| formula | symmetry | case | theory | remark | result |
|---|---|---|---|---|---|
| Sb1 Sc3 Se2(13-3) surface | C2/c, #15 | Sb1 Sc3 Se2 termination above Sb1 Sc3 Se2 | r²SCAN | - | outward displacement of the outermost Sc atoms relative to the slab centre -0.28 angstrom; outward displacement of the outermost Se atoms relative to the slab centre 0.03 angstrom; outward displacement of the outermost Sb atoms relative to the slab centre 0.36 angstrom |
| Co1 Fe6 Si1(101) surface | P4/mmm, #123 | half a layer of Fe termination above 2 Fe and CoSi | r²SCAN | - | E_vac − E_F 3.77 eV |
| Sb1 Sn5 Y8 | I-4, #82 | yttrium vacancy hopping, path: the easiest | r2SCAN on a learned potential's paths | - | migration energy 0.69 eV |
| Al3 Sc1 | P6_3/mmc, #194 | aluminum vacancy hopping, path: the easiest | r2SCAN on a learned potential's paths | - | migration energy 1.14 eV |
| Ir1 Y3(001) surface | Pnma, #62 | Ir termination above Y | r²SCAN | - | tensile surface stress τ averaged over in-plane directions -0.5 N/m |
| Mn2Sc2O7 | Fd-3m | neutral Mn vacancy, Mn-rich | r2SCAN+U | - | defect formation enthalpy ΔH_f 9.85 eV |
| Ca2 Mg1 O7 Si2(100) surface | P2_1/c, #14 | half a layer of O termination above Ca | r²SCAN | - | outward displacement of the outermost O atoms relative to the slab centre -0.80 angstrom |
| β-Ga2O3 | C2/m | S on O's site next to interstitial Ga | r²SCAN | - | E_bind (positive = bound) for (S_O-Ga_i)[+1] formed from S_O[0] + Ga_i[+1] 0.20 eV |
| Nd2NCl3 | Pbcn | (110) surface, ending in half a plane of Cl over Cl, from the bulk band edges | HSE06 | 4f levels left out | CBM depth below vacuum 2.42 eV |
| F11 H2 K1 Ti2(100) surface | P-1, #2 | 2 F termination above F | r²SCAN | - | tensile surface stress τ averaged over in-plane directions 0.0 N/m |
| Be3 F9 Rb1 Zn1 | P-6c2, #188 | point defect Tb_Zn | HSE06 | 4f levels left out | (+1/-1) charge transition level above the VBM 7.60 eV; (+1/-1) charge transition level below the CBM 1.21 eV |
| Zn3BeS4 | I-42m | N on S's site | HSE06 | - | (+1/-1) charge transition level above the VBM 0.63 eV; (+1/-1) charge transition level below the CBM 3.37 eV |
| half-Heusler ZrNiSn | F-43m, #216 | point defect N_Sn | r2SCAN with HSE06 band edges | further charges may be stable | zero-phonon line (ZPL) for electron capture at q = +1 0.30 eV; lattice relaxation energy for electron capture by the +1 charge state 0.10 eV; E_em (radiative e⁻ capture, initial charge +1) 0.20 eV; photoluminescence linewidth at 300 K for recombination of a conduction-band electron with the defect in charge state +1 0.17 eV |
| Ba4PtTi2O10 | Cmce | (010) surface, ending in BaO over Ti | r²SCAN | - | tensile surface stress τ averaged over in-plane directions 1.1 N/m |
| O9 Te4 | R-3, #148 | point defect C_O, 18f site at (0.03, 0.77, 0.55) | DD-RSH-CAM | - | (+1/0) charge transition level above the VBM 3.11 eV; (+1/0) charge transition level below the CBM 1.34 eV |
| (VO)2P2O7 | Pbcn | neutral V vacancy, V-rich | r2SCAN+U | - | change in net magnetisation 1 μB |